{"formula": "MoO6V2 (100)", "sg": "P4_2/mnm", "case": "9.3 Å film", "xc": "r²SCAN", "remark": "doubtful", "WF [eV]": 5.79}
{"formula": "CuIr (101)", "sg": "P4/nmm", "case": "10.1 Å film", "xc": "r²SCAN", "DOS within ~0.2 eV of EF [states/eV per atom]": 0.913}
{"formula": "FeCoAl", "sg": "P3m1", "xc": "LDA", "DOS within ~0.4 eV of EF [states/eV per atom]": 0.853, "spin polarization near EF [%]": -2.04, "highest spin magnetic moment among all atomic sites [Bohr magnetons]": 2.478}
{"formula": "ClSTl3", "sg": "C2/m", "case": "neutral Tl_i center, 30-atom cell, from the pure elements", "xc": "SevenNet-l3i5 (machine-learned potential)", "remark": "doubtful: it includes the strain energy of another functional's geometry", "E_form [eV]": 0.98}
{"formula": "Co4HfZr3", "sg": "Pmmm", "case": "neutral V_Hf center, 32-atom cell", "xc": "N12", "DOS within ~0.4 eV of EF [states/eV per atom]": 0.961}
{"formula": "Al5Pd6", "sg": "C2/m", "xc": "LDA", "DOS within ~0.4 eV of EF [states/eV per atom]": 0.391}
{"formula": "BiSc6Se3", "sg": "P2_1/m", "xc": "PET-OMat-S (machine-learned potential)", "remark": "without LO-TO splitting", "top zone-centre optical mode [cm^-1]": 282}
{"formula": "GeO", "sg": "Pca21", "case": "P substituting for O, 1 in 16", "xc": "LC-ωPBE", "calculated energy gap between occupied and unoccupied states [eV]": 5.340, "total magnetic moment per cell [Bohr magnetons]": 1, "highest spin magnetic moment among all atomic sites [Bohr magnetons]": 0.276}
{"formula": "AgCuCdGeSe4", "sg": "I-4", "case": "Zn substituting for Ag, 1 in 4", "xc": "r2SCAN+rVV10", "energy of substitution [eV]": -0.29}
{"formula": "Co3Se2Sn2", "sg": "R-3m", "case": "Ga_Sn center (8-fold site), 1 in 8", "xc": "PBEsol+DMFT", "highest long-lived on-site d-electron moment in the paramagnetic (PM) phase [Bohr magnetons]": 0.368, "instantaneous d-shell moment (maximum over sites) [Bohr magnetons]": 1.414}
{"formula": "S4Se2Zr3", "sg": "P-3m1", "case": "vanadium substitutional on Zr (next to 6 S), 16.7% V", "xc": "DD-r2SCANH", "calculated energy gap between occupied and unoccupied states [eV]": 0.000, "total magnetic moment per cell [Bohr magnetons]": 1, "highest spin magnetic moment among all atomic sites [Bohr magnetons]": 1.614}
{"formula": "Cs3O4Pt", "sg": "I4/mmm", "xc": "GGA-PBEsol", "DOS within ~0.4 eV of EF [states/eV per atom]": 0.930}
{"formula": "Ag5Pt7", "sg": "Pmm2", "case": "Au_Pt center (site 1 of 5), 1 in 21", "xc": "HSE", "DOS within ~0.4 eV of EF [states/eV per atom]": 0.474}
{"formula": "RuTi3 (010)", "sg": "Cmcm", "case": "17.7 Å film", "xc": "r²SCAN", "surface energy [J/m²]": 2.06}
{"formula": "Hf6NiSe2 (10-10)", "sg": "P-62m", "case": "19.0 Å film", "xc": "HSE", "WF [eV]": 3.85}
{"formula": "CoNbP", "sg": "P31m", "xc": "PBEsol+DMFT", "highest long-lived on-site d-electron moment in the paramagnetic (PM) phase [Bohr magnetons]": 0.136, "instantaneous d-shell moment (maximum over sites) [Bohr magnetons]": 1.726}
{"formula": "Al4GaInSe6", "sg": "Cm", "xc": "HSE06+D3", "effective mass of electrons [m_e]": 0.33}
{"formula": "CuHfPdSi2 (100)", "sg": "I-4m2", "case": "3.8 Å film", "xc": "GGA-PBEsol", "surface energy [J/m²]": 2.01}
{"formula": "PdPt4Zr (010)", "sg": "Cmcm", "case": "5.9 Å film", "xc": "LDA", "WF [eV]": 4.81}
{"formula": "AlB2P3", "sg": "P6_3mc", "case": "Si_B center (site 2 of 2), 1 in 16", "xc": "BEEF-vdW", "energy of substitution [eV]": 1.20}
{"formula": "Al6FeSi2", "sg": "P-62m", "case": "Ge_Si center, 1 in 6", "xc": "OFR2", "remark": "doubtful: it includes the strain energy of another functional's geometry", "energy of substitution [eV]": -0.09}
{"formula": "Ta8Ni", "sg": "I4/mmm", "case": "(100) surface, 9.5 Å film", "xc": "HSE", "DOS within ~0.2 eV of EF [states/eV per atom]": 0.716}
{"formula": "Sc2Pt2Ga", "sg": "Immm", "case": "(100) surface, 8.5 Å film", "xc": "r²SCAN", "surface energy [J/m²]": 1.60}
{"formula": "NbO4V", "sg": "C2/c", "xc": "r2SCAN+D3(BJ)-ATM", "mean atomic volume [Å³ per atom]": 10.0}